SrCaSnO4 (space group Pmc2_1, no. 26) | HISS | calculated energy gap 5.30 eV
Cd5STe4 (space group R3m, no. 160) | MN12-SX | calculated energy gap 1.04 eV
LuScO4 (space group Cm), on the lattice of LuYO4 | PBEsol+U | calculated energy gap 3.27 eV
SnSi7 (space group P-4m2, no. 115), +1% biaxial strain in (001), no Poisson relaxation | HSE06 | calculated energy gap 0.87 eV
CaPdCu4 (space group F-43m) | HISS | calculated energy gap 0.00 eV
BaTa2F6 (space group P-31m) | M06-SX | calculated energy gap 0.78 eV
AuCd2Ga (space group R3m, no. 160) | r2SCAN+SOC | calculated energy gap 0.00 eV
Al4PAs3 (space group Pmm2, no. 25), uniaxial strain ε = -3% along [001] | GW (G0W0 from r2SCAN) | calculated energy gap 2.00 eV
Y2In2S (space group R-3m, no. 166) | HSE12s+SOC | calculated energy gap 0.00 eV
Sc3AlGeO8 (space group Cm) | r²SCAN | calculated energy gap 4.05 eV
TiRhAl4 (space group Cmmm) | PBEsol | calculated energy gap 0.00 eV
HgZn7Te8 (space group P3m1) | PBEsol+U | calculated energy gap 0.51 eV